Computed values

GGA-PBEsol gives Al<sub>4</sub>As<sub>3</sub>In<sub>3</sub>P<sub>4</sub> in R3m a hole effective mass m<sub>h</sub>* harmonically averaged over directions of 0.238 m_0.

r2SCAN+D3(BJ)+SOC predicts that C<sub>4</sub>Ta<sub>2</sub>TiV in P2/m has an E<sub>form</sub> of -0.80 eV per atom.

r²SCAN gives CoSi in Pnma a density of states within about 0.4 eV of the Fermi energy of 0.468 states/eV per atom.

GGA-PBEsol predicts that Pb<sub>5</sub>SSe<sub>3</sub>Te in R3m has a computed bandgap of 0.27 eV.

r²SCAN gives AlAsCa<sub>2</sub>O<sub>6</sub> in Fm-3m a volume per atom of 10.1 Å^3/atom.

AM05 predicts that Ag<sub>4</sub>Au<sub>2</sub>NaRbS<sub>4</sub> in C2/m (remark: doubtful: it includes the strain energy of another functional's geometry) has an E<sub>form</sub> of -0.33 eV per atom.

WC gives Cu<sub>2</sub>NiO<sub>2</sub> in P-3m1 a density of states within about 0.2 eV of the Fermi energy of 0.463 states/eV per atom, a near-E<sub>F</sub> spin polarization of 65.06 % and a maximum local spin moment of 0.831 μ_B.

WC predicts that TiFeO3 in R3c has a magnetic moment per atom of 0.00 μB per atom.

vdW-DF3-opt2 gives Cl<sub>2</sub>SSr<sub>2</sub> in R-3m an E<sub>form</sub> of -2.53 eV per atom.

SevenNet-0 (machine-learned potential) predicts that Ge<sub>2</sub>Na<sub>5</sub> in R-3m has a C44 of 3.00 GPa, a polycrystalline Poisson's ratio ν (Hill average) of 0.367, a v<sub>L</sub> (polycrystal) of 3.051 km/s, a polycrystalline shear wave velocity of 1.400 km/s and a Debye temperature from elastic wave velocities of 160.2 K.

CAM-B3LYP predicts that CaF<sub>6</sub>VZn in P312 has a magnetic moment per atom of 0.33 μB per atom.

r2SCAN+D4 predicts that Al2GaPO7 in Cm has a largest normal-mode wavenumber at the simulation cell's Brillouin-zone center of 1186 cm^-1 and an energy relative to the composition-weighted average of Al<sub>3</sub>PO<sub>7</sub> and Ga<sub>3</sub>PO<sub>7</sub> in their R3m forms of 2.171 meV atom⁻¹.

rVV10 predicts that MoSnTe<sub>4</sub> in P-6m2 has a computed bandgap of 0.00 eV.

GGA-PBEsol gives MgO<sub>2</sub>Sr in P4/nmm a static k value of 23.0.

PET-MAD-S 1.6 (machine-learned potential) gives MgNi<sub>2</sub>Zr in Fm-3m ([001]–[110] shear strain: +1.5%) a minimum optical phonon frequency ω<sub>min</sub> at the Γ point (imaginary modes negative) of 91.86 cm^-1.

PBE0 predicts that AgGaSe2 in I-42d (on the lattice of AgGaS2) has a computed bandgap of 2.50 eV. As measured, unstrained AgGaSe2 (chalcopyrite, I-42d) has a band gap of 1.83 eV (300 K).